Calculated properties

Pt2GaSi in Pmmn by r²SCAN => nearest-neighbour Pt–Si distance 2.47 Å, nearest-neighbour Pt–Ga distance 2.63 Å